DFT results

CrMoC2 (R-3m)
functional: PET-OMat-S (machine-learned potential)
heat of formation: 0.12 eV atom⁻¹

Pb2MnTeO6 (I4/mmm)
functional: PBE+U
heat of formation: -1.65 eV atom⁻¹